Computed values

| Compound | Case | Theory | Remark | Fermi level above the amorphous InGaZnO4 VBM at which charge states +1 and 0 have equal formation energy [eV] |
|---|---|---|---|---|
| an O vacancy with added S near the interface of amorphous SiO2 on amorphous InGaZnO4 | 6.4 Å into the amorphous InGaZnO4 from interface 1 | r2SCAN meta-GGA | one site in one model; a metastable level in HSE06; the glass itself may hold the carrier; the same calculation in HSE06 missed its lab check | 0.12 |